compound; symmetry; method; remark; lowest photon energy with direct absorption coefficient α_dir ≥ 1 μm⁻¹ [eV]; theoretical absorption edge offset above E_g [eV]; lowest photon energy with direct absorption coefficient α_dir ≥ 10 μm⁻¹ [eV]; direct absorption coefficient at 589 nm [per μm]; ideal solar cell efficiency for a 0.5 μm thick absorber with direct absorption only [%]
tetragonal BaPbCl₄; P4/mmm; r2SCAN shifted to the HSE06 gap with spin–orbit coupling; -; 4.35; 0.59; 4.71; 0.00; 0.0
rhombohedral Rb₃TaPoSe₃; R3m; r2SCAN+rVV10 shifted to the HSE06 gap; -; 2.77; 0.00; 2.94; 0.00; 7.5
monoclinic NaAlTi₃O₈; Cm; r2SCAN shifted to the HSE06 gap; -; 4.46; 0.19; 4.87; 0.00; 0.0
triclinic C₁₆H₂₂N₈NiO₁₀; P1̄; r2SCAN+rVV10 shifted to the HSE06 gap; -; 4.35; 0.22; 4.70; 0.00; 0.0
orthorhombic Al₈SiO₁₄; Pmc2₁; r2SCAN shifted to the HSE06 gap; -; 6.45; 1.33; 7.66; 0.00; 0.0
orthorhombic Rb(NH₃)₂Cl; Ibam; r2SCAN+rVV10 shifted to the HSE06 gap; -; 6.64; 0.55; 7.45; 0.00; 0.0
monoclinic Rb₂K₃IO₆; C2/m; r2SCAN shifted to the HSE06 gap; -; 4.43; 0.88; 5.16; 0.00; 0.0
monoclinic AgCu₂F₆; P2₁/c; r2SCAN shifted to the HSE06 gap; -; 2.86; 0.08; 2.88; 0.00; 6.0
stringhamite (CaCuSiO₄·H₂O); -; r2SCAN shifted to the HSE06 gap; -; 4.20; 0.02; 4.24; 0.00; 0.0
trigonal KInCl₃; P3̄; r2SCAN+rVV10 shifted to the HSE06 gap; -; 4.05; 0.10; 4.35; 0.00; 0.0
rhombohedral Fr₂LiCr₃F₁₂; R3̄m; r2SCAN+U shifted to the HSE06 gap; -; 4.96; 0.16; 8.18; 0.00; 0.0
rhombohedral MgNiO₃; R3̄; r2SCAN+U shifted to the HSE06 gap; -; 3.15; 0.03; 3.21; 0.00; 3.1
triclinic K₂Cd(SeO₄)₂·2H₂O; P1̄; r2SCAN shifted to the HSE06 gap; -; 6.10; 0.88; 6.57; 0.00; 0.0
orthorhombic NaNbO₃; Pmn2₁; r2SCAN shifted to the HSE06 gap; -; 4.23; 0.47; 4.54; 0.00; 0.0
monoclinic H₃O₂; C2/c; r2SCAN+rVV10 shifted to the HSE06 gap; -; 6.73; 0.43; 9.36; 0.00; 0.0
trigonal FrBiCdCl₆; P312; r2SCAN shifted to the HSE06 gap with spin–orbit coupling; -; 3.90; 0.05; 3.90; 0.00; 0.1
tetragonal LiTlMnI₄; I4̄; r2SCAN+U+rVV10 shifted to the HSE06 gap; -; 4.00; 0.18; 4.39; 0.00; 0.1
trigonal Rb₃LaSb₂O₈; P3̄m1; r2SCAN shifted to the HSE06 gap; -; 4.75; 0.11; 5.38; 0.00; 0.0
monoclinic RbKTiO₃; P2₁/m; r2SCAN shifted to the HSE06 gap; -; 5.30; 0.02; 5.50; 0.00; 0.0
trigonal RbBiNiBr₆; P312; r2SCAN+U+rVV10 shifted to the HSE06 gap; -; 3.91; 0.46; 4.06; 0.00; 0.3
orthorhombic Sr(NO₃)₂; Fdd2; r2SCAN shifted to the HSE06 gap; -; 5.48; 0.08; 6.53; 0.00; 0.0
K2SnI2Br2; C2/m; r2SCAN+rVV10 shifted to the HSE06 gap; -; 2.94; 0.16; 3.59; 0.00; 4.9
rhombohedral LiY₄BiS₈; R3m; r2SCAN+rVV10 shifted to the HSE06 gap; -; 3.08; 0.29; 3.68; 0.00; 3.3
monoclinic MgNb₂O₆; P2₁/c; r2SCAN shifted to the HSE06 gap; -; 4.61; 0.11; 4.89; 0.00; 0.0
swedenborgite NaBe₄SbO₇; -; r2SCAN shifted to the HSE06 gap; -; 6.24; 0.53; 6.68; 0.00; 0.0
tetragonal NaPmCr₂O₈; I4̄m2; r2SCAN shifted to the HSE06 gap; 4f levels left out; 3.74; 0.16; 4.19; 0.00; 0.4
rhombohedral SrNpBr₆; R3̄; r2SCAN+rVV10 shifted to the HSE06 gap; -; 3.09; 0.16; 3.64; 0.00; 2.5
C25H34O3; P1; r2SCAN+rVV10 shifted to the HSE06 gap; -; 4.57; 0.46; 5.08; 0.00; 0.0
RbKSn2Br6; R3; r2SCAN+rVV10 shifted to the HSE06 gap; -; 2.76; 0.01; 3.12; 0.00; 7.5
Sr3Hf2TiO9; P-3m1; r2SCAN shifted to the HSE06 gap; -; 4.66; 0.33; 4.95; 0.00; 0.0
monoclinic AgGe₂O₂(AsO₄); C2/c; r2SCAN shifted to the HSE06 gap; -; 4.20; 0.34; 4.71; 0.00; 0.0
K2InPuF8; I-4m2; r2SCAN shifted to the HSE06 gap; -; 2.95; 0.04; 6.41; 0.00; 2.0